DFT results

monoclinic HfO2, hydrogen at an interstitial site neighboring tin at the hafnium position, net magnetization 1 μB (q = 0), 0 μB (q = -1), metastable geometry for q = 0
functional: HSE06
remark: one charge is never the lowest (negative U); it has rearranged away from the named sites; one vibration describes it poorly; such barriers missed their lab check, and real ones can be far lower
classical capture barrier from the configuration-coordinate curves (electron capture at charge 0): 0.33 eV
Marcus capture barrier (electron capture at charge 0): 0.26 eV

MgO, nickel at the magnesium position, μ_tot(q = 0) = 2 μB, μ_tot(q = -1) = 1 μB
functional: r2SCAN
remark: the carrier changes its orbital on the way; from an extrapolated curve; such barriers missed their lab check, and real ones can be far lower
classical capture barrier from the configuration-coordinate curves (electron capture at charge 0): 0.05 eV
Marcus capture barrier (electron capture at charge 0): 0.05 eV
Marcus capture barrier (hole capture at charge -1): 2.37 eV

m-ZrO2, bismuth at the zirconium position, μ_tot(q = +1) = 0 μB, μ_tot(q = 0) = 1 μB
functional: HISS
remark: one charge is never the lowest (negative U); the host also self-traps holes; such barriers missed their lab check, and real ones can be far lower
classical capture barrier from the configuration-coordinate curves (hole capture at charge 0): 0.60 eV
Marcus capture barrier (hole capture at charge 0): 0.43 eV

4H-SiC (space group P6_3mc, no. 186), oxygen at an interstitial site neighboring a silicon-on-carbon antisite, at the k site of C, total magnetic moment 1 μ_B for q = +3 and 0 μ_B for q = +2
functional: r2SCAN
remark: one charge is never the lowest (negative U); one charge would lose its carrier to a band; such barriers missed their lab check, and real ones can be far lower
classical capture barrier from the configuration-coordinate curves (hole capture at charge +2): 0.21 eV
Marcus capture barrier (hole capture at charge +2): 0.20 eV

HfZrO4 (space group Pc, no. 7), oxygen monovacancy neighboring an oxygen monovacancy, first O site with 2 Hf and 1 Zr neighbours (average 2.11 Å), second O site with 2 Hf and 2 Zr neighbours (average 2.19 Å), total moment 1 μB in the +3 charge state and 0 μB in the +2 state, +3 state in a metastable structure
functional: DD-r²SCAN
remark: one charge is never the lowest (negative U); the pair isn't bound at some charges; from an extrapolated curve; such barriers missed their lab check, and real ones can be far lower
classical capture barrier from the configuration-coordinate curves (electron capture at charge +3): 0.57 eV

Si, substitutional nitrogen neighboring substitutional boron, μ_tot(q = 0) = 0 μB, μ_tot(q = -1) = 1 μB
functional: r2SCAN
remark: such barriers missed their lab check, and real ones can be far lower
classical capture barrier from the configuration-coordinate curves (electron capture at charge 0): 0.03 eV
Marcus capture barrier (electron capture at charge 0): 0.01 eV
Marcus capture barrier (hole capture at charge -1): 1.57 eV

alpha-Al2O3 (space group R-3c, no. 167), tantalum at an interstitial site, net magnetization 2 μB (q = -1), 1 μB (q = -2), metastable geometry for q = -2
functional: r2SCAN
remark: one charge is never the lowest (negative U); the spin is unsure; such barriers missed their lab check, and real ones can be far lower
classical capture barrier from the configuration-coordinate curves (electron capture at charge -1): 0.02 eV
Marcus capture barrier (electron capture at charge -1): 0.02 eV

GaN, zinc at the gallium position neighboring indium at the gallium position, μ_tot(q = 0) = 1 μB, μ_tot(q = -1) = 0 μB
functional: HISS
remark: the carrier changes its orbital on the way; such barriers missed their lab check, and real ones can be far lower
classical capture barrier from the configuration-coordinate curves (electron capture at charge 0): 1.53 eV
Marcus capture barrier (electron capture at charge 0): 2.39 eV
Marcus capture barrier (hole capture at charge -1): 0.00 eV